Crystal; Space group; System; Functional; Remark; Result
WMo4Se10; Cm; 2D sheet, 1L; r2SCAN+D3(BJ); -; conduction band minimum below the vacuum level 3.9 eV
TiNiCu4Al2; Pmmm; neutral nickel on the titanium site, 32 atoms/cell; r2SCAN; -; density of states N(E) averaged over approximately E_F ± 0.4 eV 0.509 states/eV per atom
Mg4ScZn5; P4/mmm; (110) surface, 4.6-Å-thick slab; AM05; doubtful: it includes the strain energy of another functional's geometry; surface energy 1.1 J/m2
NbMo5Pt2; P-4m2; palladium at the platinum position, 1 out of 8; r2SCAN+SOC; -; density of states N(E) averaged over approximately E_F ± 0.4 eV 1.007 states/eV per atom